Calculated properties

[RPBE//rev-vdW-DF2] CH adsorbed on Ir(100), 1.19 nm² cell: E_f per adsorbate at 0.8 nm⁻² (average, referenced to CH4(g) and H2(g)) = 0.57 eV, E_f per adsorbate at 3.4 nm⁻² (average, referenced to CH4(g) and H2(g)) = 0.57 eV, E_f per adsorbate at 5.0 nm⁻² (average, referenced to CH4(g) and H2(g)) = 0.64 eV, E_f per adsorbate at 6.7 nm⁻² (average, referenced to CH4(g) and H2(g)) = 0.69 eV, E_f per adsorbate at 7.6 nm⁻² (average, referenced to CH4(g) and H2(g)) = 0.83 eV, E_f per adsorbate at 8.4 nm⁻² (average, referenced to CH4(g) and H2(g)) = 0.95 eV
[r2SCAN+rVV10] bare hexagonal La2O3(0001), band of the antisymmetric deformation of CH3 bonded to Si (6 modes per cell) at the reacting site after the step SiMe3(NMe2) → SiMe3* + NMe2*, 1.2 nm² cell (remark: such values missed their lab check in r2SCAN+rVV10; the product may have lower forms): harmonic vibrational frequency of the band's lowest mode = 1429 1/cm, harmonic vibrational frequency of the band's highest mode = 1475 1/cm, ν̃_harm (E ⊥ surface) = 1469 1/cm, harmonic frequency for in-plane polarization = 1441 1/cm
[RPBE] Co on the Al sublattice at the Σ9 (221)[1-10] symmetric tilt GB of CsCl-ordered RuAl, one solute atom per 0.80 nm² (remark: not checked against measurements; the fracture surfaces are metastable): free-surface minus interface segregation energy per solute atom (Rice-Wang, negative = embrittling), with the solute at its as-cleaved surface site = 0.14 eV
[r2SCAN on HSE06 geometries] wurtzite AlN, Y–vacancy complex (Y_Al–Vac_Al), charge 0, spin 3/2, about Cs symmetry, nucleus: Al with 4 N at 1.82 to 1.89 Å, 3.19 Å from the atom with the most spin, mean of 2 alike: ²⁷Al nuclear quadrupole coupling constant (NQCC) = 4.24 MHz, site spin magnetisation (Voronoi-cell integration) = -0.001 electrons
[r2SCAN+rVV10 with PBEsol's Born charges and ε∞] (Sc, W) co-doped rutile TiO2 with 2 Sc and 1 W on Ti sites in 16 formula units, lowest arrangement found, stress-free, space group Cm, the ideal rutile cell's axes a ≤ b, single domain at 0 K and fixed strain (remark: this method missed its lab check; the rutile cell can't hold a distortion that may lower it; a very soft mode makes the permittivity uncertain along one axis; functionals disagree on how polar it is; the cell is polar, so this may be a frozen ferroelectric's response; undoped rutile TiO2 comes out much too soft): average total (electronic + ionic) dielectric constant = 436, static κ along the a axis = 280, static dielectric constant along b = 280, c-axis static κ = 750
[PBE0-D3(BJ)//ωB97X-D3(BJ)] post-reaction complex of the gas-phase protolysis InHCl2 + H2 → InH2Cl + HCl, singlet (remark: not checked against measurements): ΔH_298 with respect to the isolated reactants = 63.4 kJ mol⁻¹
[DD-PBE0] hydrogen interstitial (H_i) in a-In-Si-Zn-O with In:Si:Zn = 3:1:2, 145-atom sample no. 5, Fermi level at the conduction band minimum, against ½H2 (remark: a learned potential made the glass; the activation energy is too high, to judge by measurements on In-Ga-Zn oxides): E_f + Em (lowest formation energy, long-range migration barrier), q = +1 = 0.57 eV
[RPBE//rev-vdW-DF2] NH2NH adsorbed on Mo(321) precovered with 7.2 Cl per nm², 1.11 nm² cell (remark: the same calculation in rev-vdW-DF2 missed its lab check on clean surfaces): formation energy referenced to gas-phase NH3 and H2 = 1.33 eV, change in adsorbate binding energy from the clean surface (positive = weakened, negative = strengthened) = 0.80 eV
[BEEF-vdW on rev-vdW-DF2 geometries] unmodified silver (111), ordered monolayer of the alkyne C6H10 (R-C≡CH → RCC* + ½ H2, R = butyl), 5.56 molecules per nm², 2 per cell (remark: not checked against measurements): ΔE_rxn per molecule (vs uncoated surface + gas, negative if favourable) = 0.06 eV, work function Φ of the uncoated substrate = 4.65 eV
[rev-vdW-DF2] alpha-phase Al2O3 with a clean exposed (1-102) plane, ordered monolayer of the phosphonic acid C10H6F17O3P (R-PO(OH)2 → RPO3H* + H*, R = 1H,1H,2H,2H-perfluorodecyl, H* on a surface anion) (remark: this kind of calculation missed its lab check; at one density or more, protons moved, so the layer isn't quite the equation's product): most stable coverage by energy per molecule (among 2.05, 2.74 and 3.08) = 2.74 molecules/nm²
[G0W0@ωB97X-D3(BJ)//ωB97X-D3(BJ)] gaseous Sc(NH2)3, name: triamidoscandium (remark: not checked against measurements): ionisation energy of occupied level 1, counted from the highest, degenerate levels grouped = 9.2 eV, ionisation energy of occupied level 2, counted from the highest, degenerate levels grouped = 11.9 eV, ionisation energy of occupied level 3, counted from the highest, degenerate levels grouped = 12.7 eV, ionisation energy of occupied level 4, counted from the highest, degenerate levels grouped = 15.5 eV, ionisation energy of occupied level 5, counted from the highest, degenerate levels grouped = 25.1 eV, ionisation energy of occupied level 6, counted from the highest, degenerate levels grouped = 38.0 eV
[HSE06 on r2SCAN geometries] amorphous phase of In-Ga-Zn-O with 1:3:6 cation stoichiometry, O atom (bonded to 1 In, 2 Ga and 1 Zn; 3.11 Å from the defect) at an O vacancy (charge 0; the missing O was bonded to 2 Ga and 1 Zn; nearest metals Ga at 1.5 Å, Ga at 1.6 Å, Zn at 2.4 Å, Ga at 3.3 Å and Zn at 3.5 Å) (remark: such values missed their lab check; a learned potential made the glass): C_Q (e²qQ/h) of ¹⁷O = -2.97 MHz
[rev-vdW-DF2] surface reaction Rh(CH2CHCH2)2(ads) + O(ads) → Rh(CH2CHCH2)(ads) + CH2CH(CH2)O(ads) on Rh(100) (remark: this method puts whole depositions too far uphill): reaction energy for separately adsorbed reactants and products = 0.55 eV
[r2SCAN+rVV10] non-crystalline SiO2 with free OH at an areal density of 1.4 nm⁻², etch step (*O)SiF3 + HF(g) + NH3(g) → *OH + NH3(g) + SiF4(g) (HF breaking the last Si-O back bond, with NH3 as the proton's relay; once the site has reacted with 2 HF), at the Si that starts bonded to F at 1.56, F at 1.57, F at 1.58 and O at 1.59 Å, whose 1.59 Å bond breaks, 1.45 nm² cell (remark: not checked against measurements; one patch of a glass that a learned potential made; one site of one small amorphous model; the product is barely a minimum; the surface is metastable, as it has a lower form): reaction energy before product desorption (relative to isolated reactants) = -1.19 eV, product desorption energy (total for both gas molecules) = 1.23 eV
[HISS] interstitial oxygen near the 4H-SiC(0001)/Al2O3 interface, 0.4 Å into the amorphous Al2O3 from interface 2, the C face, (000-1), of 4H-SiC against Al2O3, bonded to 3 Si at charge +2, bonded to 2 Al + 1 C at charge -2 (remark: one site in one model; shallow levels aren't counted; includes a wider rearrangement of the stack; the defect moves or rebonds away from this site; its depth differs with its charge): lowest-formation-energy charge state with the Fermi level at the valence band edge of 4H-SiC = 2 e, stable charge state for EF at the 4H-SiC conduction band minimum = -2 e
[LAK on r2SCAN geometries] amorphous phase of In-Ga-Zn-O with 2:1:1 cation stoichiometry, Ga atom (bonded to 4 O; 2.52 Å from the defect) at an O vacancy holding one H (charge -1; as H on metal; the missing O was bonded to 3 In and 1 Zn; nearest metals In at 1.8 Å, In at 2.1 Å, Zn at 2.2 Å, In at 2.3 Å and Ga at 3.2 Å) (remark: such values missed their lab check; a learned potential made the glass; it may ionize in a larger cell; metals trap two of the electrons, and in HSE06 such forms are almost never as stable as charge +1): ⁷¹Ga C_Q = 16.7 MHz
[HSE06] cubic BN, Si incorporated on the B sublattice (Si_B), charge 0, spin 1/2, about C3v symmetry, nucleus: N with 4 B at 1.57 Å, 2.99 Å from the atom with the most spin, mean of 3 alike (remark: this charge is never the stable one; the cell is far too small for this state): principal component of A(¹⁴N) with the smallest absolute value = 18.0 MHz, intermediate-magnitude principal value of the ¹⁴N hyperfine tensor = 18.0 MHz, largest-magnitude principal value of the ¹⁴N hyperfine tensor = 18.1 MHz, part of the ¹⁴N hyperfine constant a_iso due to core-electron spin polarization = 0.46 MHz
[r2SCAN molecular dynamics] amorphous HfO2 bearing F, in a rearranged configuration, recoil ejection of O from the surface, kick along the outward normal to the O atom, which has 2 O-Hf bonds to the surface and lies 2.49 Å below the highest atom, 1.19 nm² cell at 0 K, one trajectory after a recoil of 13.32 eV (remark: a learned potential made the glass): maximum restoring force F_max on O = 6.16 eV/Å, upward shift of the oxygen atom where the force is largest = 1.42 Å, polar emission angle as the O comes clear of the surface = 4 °, E_kin,∥(O) on clearing the surface = 0.01 eV, slab kinetic energy at the moment of O escape = 0.58 eV, displacement of the most displaced slab atom as the oxygen atom clears the surface = 1.03 Å
[r2SCAN+rVV10] free-standing (-111) slab of monoclinic (P21/c) ZrO2 with 6 cation layers, with 2 H2O taken up on each face, doped with 2 Al for Zr and 1 O vacancy per 44 Å² cell, dopants in the outermost cation layer (remark: not checked against measurements; includes a lasting rearrangement of the host): reaction energy for Al doping from corundum with monoclinic ZrO2 as the by-product = 0.438 eV per Al
[r2SCAN ΔSCF on HSE06 geometries] amorphous SiO2 with a monoclinic HfO2(001) overlayer, Hf atom (bonded to 6 O at 2.02 to 2.64 Å and 1 Si at 2.69 Å; 1.9 Å from the defect's centre; 1.1 Å into the monoclinic HfO2 from the interface) at an O vacancy (charge -1; spin moment 1 μB; 0.6 Å into the amorphous SiO2 from the interface) in a stack (remark: atoms' shifts narrowly missed their lab check; one small model of the interface; the mean of any spin-split line; the frozen core made Hf's shifts 21% too large in test molecules): Hf 4f binding energy shift with respect to the same atom without the defect = -1.95 eV
[r2SCAN ΔSCF] amorphous InZnO_x (In/Zn = 2/1), Zn atom (neighbours O at 1.87, 1.95 and 2.16 Å; H at 1.60 Å; nearest metal Zn at 2.61 Å; 1.6 Å from the defect) at an O vacancy holding two H (charge 0; as two H on metals; the missing O was bonded to 1 In and 2 Zn; nearest metals Zn at 2.0 Å, In at 2.1 Å, Zn at 2.3 Å, In at 3.4 Å and In at 3.4 Å) (remark: not checked against measurements; a learned potential made the glass): Zn 2p BE shift vs. mean Zn BE of the defect-free film = 0.35 eV
[LAK on r2SCAN geometries] amorphous GaZnO_x (Ga/Zn = 1/2), Ga atom (neighbours O at 1.83, 1.86, 2.00 and 2.19 Å; H at 1.67 Å; nearest metal Ga at 2.96 Å; 1.67 Å from the defect) at an O vacancy holding one H (charge 0; as H on metal; the missing O was bonded to 2 Ga and 1 Zn; nearest metals Zn at 1.7 Å, Ga at 2.1 Å, Ga at 2.1 Å, Ga at 3.4 Å and Zn at 3.4 Å) (remark: not checked against measurements; a learned potential made the glass; it may ionize in a larger cell; the isotropic part lacks core polarization; this form is never the stable one in HSE06): isotropic hyperfine parameter for ⁶⁹Ga = 366 MHz, smallest-magnitude principal value of the ⁶⁹Ga hyperfine tensor = 346 MHz, principal ⁶⁹Ga hyperfine coupling constant of intermediate magnitude = 347 MHz, principal ⁶⁹Ga HFCC (largest in magnitude) = 404 MHz
[rev-vdW-DF2 on r2SCAN+rVV10 geometries] vitreous La2Si2O7, reaction Si-O + H2 → Si-H + H-O of one molecule with one Si-O bond, at one 1.61 Å bond picked as typical, with the attacked Si bonded to 4 O, and the leaving O to 1 Si and 2 La at angles of 100° and 143° to the bond (remark: not checked against measurements; a learned potential made the glass; the search is unsure in glasses with a metal): reactant complex energy with respect to the isolated molecule and the empty glass = 0.78 eV
[PBEsol on rescaled r2SCAN geometries] MoP (P-6m2, no. 187), N trapped at a vacancy of Mo, N next to 3 P and 1 Mo, including the vacancy's formation, N taken from NH3 with release of H2, removed Mo referred to the pure element (remark: not checked against measurements): E_sol (no ZPE) = 4.87 eV, ΔE_sol (with r2SCAN ZPE correction) = 4.46 eV
[r2SCAN on HSE06 geometries] MgO (Fm-3m, no. 225), Sc–vacancy complex (Sc_Mg–Vac_Mg), charge +2, spin 3/2, about C2v symmetry, nucleus: O with 5 Mg at 2.09 to 2.20 Å, 2.97 Å from the atom with the most spin, mean of 2 alike: CQ(¹⁷O) = -7.68 MHz, site spin magnetisation (Voronoi-cell integration) = 0.484 electrons
[PW6B95-D3(BJ)//ωB97X-D3(BJ)] the reactant complex of the gas-phase ligand exchange SiH2(CH3)2 + BH3 → SiH3CH3 + BH2CH3, singlet (remark: not checked against measurements): ΔH_298 with respect to the isolated reactants = -67.7 kJ mol⁻¹
[DD-PBE0 on HSE06 geometries] m-ZrO2, Ti–Y complex (Ti_Zr–Y_Zr), charge 0, spin 1/2, about C1 symmetry, nucleus: Ti with 6 O at 1.85 to 2.14 Å, part of the defect, 2.85 Å from the atom with the most spin (remark: not checked against measurements; a lower, rearranged state exists): quadrupole coupling constant eQV_zz/h for titanium-47 = -14.0 MHz
[PBEsol] Li/Ta co-doped zinc-blende AlN (12.5% Li and 12.5% Ta, as fractions of cation sites), stress-free, one quasi-random Al36Li6Ta6N48 cell (remark: not checked against measurements): energy difference from the wurtzite phase, E − E_wurtzite = -7.2 meV per formula unit
[r2SCAN] ZnSe (F-43m), in tension along [111], other stresses relaxed: energy relative to the unstrained structure at 1% tensile strain = 0.8 meV per atom, energy relative to the unstrained structure at 2.5% tensile strain = 4.7 meV per atom, energy relative to the unstrained structure at 5% tensile strain = 18.0 meV per atom, energy relative to the unstrained structure at 7.5% tensile strain = 39.3 meV per atom, energy relative to the unstrained structure at 10% tensile strain = 67.5 meV per atom, energy relative to the unstrained structure at 12.5% tensile strain = 100.5 meV per atom
[r2SCAN] amorphous InGaO_x (In/Ga = 1/5), O atom (bonded to 3 Ga; 3.01 Å from the defect) at an O vacancy holding one H (charge +1; as H on metal; the missing O was bonded to 3 Ga; nearest metals Ga at 1.9 Å, Ga at 2.1 Å, Ga at 2.4 Å, Ga at 3.4 Å and Ga at 3.6 Å) (remark: such values missed their lab check; a learned potential made the glass; includes a lasting rearrangement of the glass): C_Q (e²qQ/h) of ¹⁷O = 3.14 MHz, EFG tensor asymmetry = 0.71
[HSE06 on r2SCAN geometries] amorphous phase of In-Ga-Zn-O with 4:1:1 cation stoichiometry, O atom (bonded to 3 In and 1 Ga; 3.10 Å from the defect) at an O vacancy holding two H (charge +2; as one H on metal and a hydroxyl; the missing O was bonded to 3 In and 1 Zn; nearest metals In at 2.1 Å, In at 2.3 Å, Zn at 2.3 Å, In at 2.6 Å and Ga at 3.3 Å) (remark: such values missed their lab check; a learned potential made the glass): C_Q (e²qQ/h) of ¹⁷O = 3.18 MHz
[binary-encounter-Bethe (BEB) theory on Hartree-Fock orbitals with an ωB97M-V threshold] gaseous SiMe2(iPr), name: isopropyldimethylsilicon (remark: this method missed its lab check): total electron-impact ionization cross section at the peak = 17.6 Å²